Computed values

r2SCAN+D4 run on LuCl2 (P63/mmc) finished: rigidity modulus = 15 GPa, tensile modulus = 37 GPa
r2SCAN+rVV10 run on LiMgGaO3 (Cmc21), (010) surface finished: ionization potential (semilocal DFT) = 6.04 eV, E_vac − E_CBM (semilocal DFT) = 2.61 eV
DFT-r2SCAN run on tetragonal thorium iron phosphide ThFe₄P₂ (No. 136), (211) face finished: surface energy γ = 1.52 J m⁻²
DFT-HSE06 run on orthorhombic lanthanum indium nitride LaInN₂ (No. 33) finished: formation energy from the elements = -0.63 eV per atom
r2SCAN+U run on cubic rhodium thorium oxide Rh₂Th₂O₇ (No. 227) finished: theoretical direct gap E_g^dir = 1.68 eV
r2SCAN+rVV10 run on cubic tribarium tungstate (No. 225) finished: mass per unit volume = 6.69 g cm⁻³, ΔE vs. competing phases = 117 meV per atom, cohesive energy (E_coh) = 6.09 eV per atom
DFT-r2SCAN run on tetragonal strontium gold arsenide Sr₂AuAs (No. 141), non-spin-polarized finished: theoretical bandgap energy = 0.57 eV
DFT-r2SCAN run on orthorhombic Co-Rh compound Co₂Rh (No. 63), (010) face finished: surface energy γ = 2.12 J m⁻²